| Formula | Space group | System | Method | Remark | Result |
|---|---|---|---|---|---|
| HCl attack on a Ga(OH)2(H2O)-PH2 cluster representing GaP with Ga–P bond rupture in aqueous medium | - | via initial addition of the incoming ligand to the metal, 1 M etchant as a preformed complex, 3 added explicit waters | LC-ωPBE-D3(BJ)/SMD//B3LYP-D4 | this method missed its lab check; in ωB97M-V/SMD it lies below a neighboring minimum, so is no barrier from that side; includes the metal's uptake of water; the metal may hold too few waters | Gibbs energy ΔG of the Ga–P bond-breaking transition state TS3 at 25 °C referenced to infinitely separated reactants -37.5 kJ/mol |
| bare a-InGaZnO4 surface | - | surface Ga atom (bonded to 3 O, and to Cl of the adsorbate; 1.1 Å below the adsorbate-free surface's top heavy atom) beside reacted SiHCl3 (split into Cl2HSi (on O and Zn) and Cl (on Ga)), θ = 0.86 nm⁻² | HSE06 ΔSCF on r2SCAN+rVV10 geometries | its lab check passed, but had no case like this; one small patch, and a learned potential made the glass; its calibration, in a metal, may not carry over; other products may be lower | E_B(Ga 2p3/2) (adsorbate-free surface E_vac = 0, calibrated to one experimental line) 1123.84 eV |
| cubic ruthenium (Ru) | Fm-3m, #225 | Ru-site Sc at the (111) ISF | r2SCAN (VASP) | - | Bader charge of Sc at the site nearest the fault plane 1.4 e; d_min(Sc–Ru) at the site closest to the fault plane 2.714 Å; off-site shift Δr(Sc) at the site closest to the fault 0.06 Å; net atomic charge of Sc from Bader analysis, far from the fault 1.5 e; smallest scandium–ruthenium separation well away from the fault 2.753 Å; off-center displacement of Sc far from the fault 0.00 Å |
| splitting of a free TaCl4(O2CH) molecule into neutral TaCl3(O2CH) and Cl fragments | - | - | r2SCAN-D4//ωB97X-D3(BJ) | not checked against measurements | energy required to break the bond at T = 0 K 4.01 eV |
| amorphous silicon nitride with 20 at.% incorporated H (SiN:H, simulated as Si44N62H26) | - | reaction Si-H + CH3OH → Si-OCH3 + H2 of one molecule with one Si-H bond, cleavage of one 1.49 Å bond chosen for a low-lying product, between an attacked Si bonded to 1 H and 3 N and a leaving H bonded to 1 Si | r2SCAN on r2SCAN+rVV10 geometries | not checked against measurements; the glass is a bond-switching model | relative energy ΔE of the reactant complex (free gas + empty glass = 0) -0.34 eV |
| SiH3I surface species on C54-TiSi2(131) with Si and Ti in the outermost layer (axis lengths a < b < c) | - | - | r2SCAN+rVV10//rev-vdW-DF2 | the same calculation in rev-vdW-DF2 missed its lab check; some starts fell apart, so it may be short-lived | ΔE_ads (negative for stable adsorption) -1.78 eV; formation energy taking SiH4(g), HI(g) and H2(g) as reference states -2.47 eV |
| an isolated pair of neutral K and Kr atoms | - | lowest electronic state found, classical scattering by the repulsive part of the potential, by centre-of-mass energy | scalar-relativistic ωB97M-V | not checked against measurements | diffusion cross-section Q⁽¹⁾ at E = 100 eV 4.56 Å²; diffusion cross-section Q⁽¹⁾ at E = 300 eV 2.54 Å²; diffusion cross-section Q⁽¹⁾ at E = 1000 eV 1.20 Å²; diffusion cross-section Q⁽¹⁾ at E = 3000 eV 0.576 Å² |
| perovskite-phase SrTiO3 with Hf occupying 1 of the Ti sites in 4 formula units | - | (001) film, +2% epitaxial strain, P1 structure | DD-PBE0 on r2SCAN+rVV10 geometries | not checked against measurements; for one orientation of the dopants | calculated band gap 4.31 eV |
| elementary step Al(CH3)2Cl* + TaCl5* → Al(CH3)2Cl2* + TaCl4* on Al-terminated Al3Ta(110) | - | - | rev-vdW-DF2 | this method puts whole depositions too far uphill; the program warned about an electronic state | reaction energy with each species adsorbed separately -0.74 eV |
| diamond cubic silicon | Fd-3m, #227 | Cu_i, ground-state structure at each charge state q | DD-r2SCAN | - | relaxation volume of the defect with charge 0 4.3 Å3; biaxial strain coefficient of the formation energy, (001) plane, tensile strain positive, charge state q = 0 -33 meV/%; formation energy change per unit tensile strain under [110] uniaxial stress, defect charge 0 -16 meV/% |
| hydroxylated (101) surface of α-cristobalite SiO2, 4.9 OH nm⁻², all single silanols | - | reaction O-WF5* + NH3 → O-WF4(NH2)* + HF (co-reactant's ligand exchange; following O-H* + WF6 → O-WF5* + HF; the grafted W is bonded to one O of the surface), surface cell area 1.63 nm² | HSE06-D3(BJ)//r2SCAN+rVV10 | r2SCAN+rVV10 missed its lab check on barriers; a higher saddle may lie on the way; a lower path may exist | activation energy with respect to the adsorbed reactant 1.06 eV; TS energy vs. separated reactants 0.33 eV; reverse activation barrier with an intermediate as starting state 0.48 eV |
| bare AlN(10-10) following fluorine adsorption, 13.0 × 10¹⁴ cm⁻² F added | - | reaction 1/2 F2(g) → F(surface), surface unit cell of 0.93 nm² | r2SCAN+rVV10 | not checked against measurements; a rebuilt layer, which a real surface needn't reach; not fully relaxed | average reaction energy from zero to this coverage -4.08 eV; mean reaction energy between 8.6 nm⁻² and this coverage -3.57 eV |
| otherwise H-covered Si(001)-2×1 | - | reaction PH2* + H* → PH* + H2(g) (elimination from an adsorbed fragment; the group's H leaves with the other site's H) at the two atoms of one dimer (Ge-PH2 and Ge-H), 2.36 nm² cell | transition-state theory on r2SCAN+rVV10 | not checked against measurements; a spin crossing wasn't calculated | log₁₀ of the first-order rate constant for barrier crossing at 400 °C, in s⁻¹ -1.4; log₁₀ of the first-order rate constant for barrier crossing at 600 °C, in s⁻¹ 2.2; log₁₀ of the first-order rate constant for barrier crossing at 800 °C, in s⁻¹ 4.5; log₁₀ of the first-order rate constant for barrier crossing at 1000 °C, in s⁻¹ 6.0 |
| thermal ALD of Mo on Mo(110) from Mo(CH2CHCH2)4, then H2O | - | doses: 10 Pa for 2 s then 100 Pa for 10 s, with 5 s purges | a mean-field microkinetic model on r2SCAN+rVV10//rev-vdW-DF2 (worse than guessing on published processes) | this model missed its lab check; the precursor already loosens a ligand as it lands; the model has no sink for the precursor's carbon, so any that stays limits growth; saturation is unsure, as dense layers rebuild the surface; no growth of Mo, with solid C favoured; that may be false, as this functional puts deposition too far uphill; not yet steady | net Mo gain per ALD cycle at a substrate temperature of 100 °C 0.00 atoms/nm² |
| the gas-phase dissociative ionization e⁻ + Si(SiH3)F3 → Si(SiH3)F2⁺ + F + 2 e⁻ | - | - | CCSD(T)//ωB97X-D3(BJ) | not checked against measurements | thermodynamic threshold (T = 0 K) 14.34 eV |
| pair of neutral Ru and Pt atoms in vacuum | - | lowest-energy state found, zero impact parameter, as a function of c.m. collision energy | scalar-relativistic CCSD(T) | not checked against measurements; lacks spin-orbit coupling, which matters here | r_min at 1 eV 1.830 Å; r_min at 3 eV 1.762 Å; r_min at 10 eV 1.617 Å; r_min at 30 eV 1.424 Å; r_min at 100 eV 1.185 Å |